Computed values

formula  symmetry  system  theory  remark  result
zirconium platinum indium antimonide Zr3Pt3In2Sb  No. 44  -  r²SCAN  -  crystal density 10.26 g cm⁻³; energy relative to the most stable decomposition products 22 meV atom⁻¹; E_coh per atom 5.64 eV atom⁻¹; DOS at E_F 0.84 per eV per atom
BeWN2  P63mc  (10-11) surface  r2SCAN+rVV10  may be polar  γ_surf 3.04 J/m²
Co-Ni-Ga compound Co3Ni4Ga5  No. 164  pair: Co Ni  a learned potential  -  energy cost of the most favorable two-atom site exchange from a machine learning interatomic potential, in cells relaxed by that potential and not by DFT 0.00 eV; energy above the parent crystal of the most favorable other chemical ordering, from a machine-learning interatomic potential in cells optimized by it and not by DFT (smallest cells, or any if clearly below the parent) -8 meV atom⁻¹
barium titanium molybdenum nitride BaTi30Mo6N39  No. 162  -  r²SCAN  -  formation energy -1.65 eV atom⁻¹
iron nickel silicide FeNiSi  No. 62  -  r²SCAN  -  atomic volume 11.1 Å3/atom
gallium aluminum oxide Ga2Al2O5  No. 15  -  HSE  -  formation energy -2.45 eV atom⁻¹
scandium titanium nitride ScTi4N4  No. 12  -  GGA-PBEsol  -  atomic volume 10.7 Å3/atom
SrZnPbAs2  R-3m  -  HSE  -  HSE06 energy gap of a single layer in vacuum 1.18 eV
Ba15AgW7ReO40  Cm  -  HSE  -  calculated bandgap 3.32 eV
Mn-Pd compound MnPd2  No. 62  -  r²SCAN  -  crystal density 9.98 g cm⁻³; energy relative to the most stable decomposition products -14 meV atom⁻¹; E_coh per atom 4.26 eV atom⁻¹; DOS at E_F 0.20 per eV per atom
GdGe26Si26N  No. 160  -  r²SCAN  -  crystal density 4.06 g cm⁻³; energy relative to the most stable decomposition products 104 meV atom⁻¹; E_coh per atom 4.25 eV atom⁻¹; DOS at E_F 0.04 per eV per atom
TlCa5Ge9O24  P1  -  r²SCAN  -  crystal density 5.20 g cm⁻³; energy relative to the most stable decomposition products 44 meV atom⁻¹; E_coh per atom 5.16 eV atom⁻¹